Computed values

P6/mmm LaZn5(10-10) on Fm-3m Co2MnAl(110), fit 2 | r²SCAN+rVV10 | work of separation 3.25 J/m² | shortest distance across the interface 2.33 Å | Φ(LaZn$_{5}$) − Φ(Co$_{2}$MnAl) -0.536 eV